Simulation summary

PBEsol run on Ba6NiAg (P-31c) finished: cell volume per atom = 47.6 Å^3/atom
PET-OMAD-S (machine-learned potential) run on ScSH (P-6m2) finished: ΔEf = -1.51 eV atom⁻¹
r2SCAN run on Cd3HgZn4Se8 (R3m), P = 6 GPa finished: CBM effective mass = 0.10 m_e
HSE06 run on Na2Sb2SeS3 (R-3m) finished: ρ = 4.110 g/cm³, average nearest-neighbor distance ⟨dNN⟩ = 2.808 Å, lattice parameter a = 7.969 Å, c lattice constant = 20.48 Å
TPSS run on InSbSeTe2 (R3m) (remark: doubtful: it includes the strain energy of another functional's geometry) finished: ΔEf = -0.26 eV atom⁻¹
HSE06 run on K2CuAuBr6 (I4/mmm) finished: strong optical absorption onset E_onset at 10 μm⁻¹ = 0.840 eV, refractive index at a wavelength of 589 nm = 1.244, extinction coefficient k at 589 nm = 1.544, refractive index at a wavelength of 193 nm = 1.848, extinction coefficient k at 193 nm = 0.355
PET-OMAD-S (machine-learned potential) run on CdGa4As4Se (R3m) finished: ΔEf = -0.34 eV atom⁻¹
r2SCAN run on inverse Heusler Mn2CoAl (F-43m) (remark: doubtful) finished: ΔEf = -0.22 eV atom⁻¹
r2SCAN run on In4ZnS3 (P2/c) finished: ΔEf = -0.40 eV atom⁻¹
r2SCAN run on La3MnAlS7 (P63), AFM, alternating (0001) planes finished: cell volume per atom = 23.0 Å^3/atom
PBEsol run on Eu3HgSTe3 (R3m), under biaxial strain of +2% in the (11-20) plane finished: DOS near EF (about ±0.2 eV) = 1.934 states/eV per atom, spin polarisation near the Fermi level = 91.60 %, maximum atom-resolved spin moment = 6.800 μB, strain energy Es = 4.897 meV atom⁻¹, mean biaxial stress (tension positive) = 1.317 GPa
HSEsol run on MgMnIrPt (F-43m) (remark: not the ground state) finished: cell volume per atom = 14.5 Å^3/atom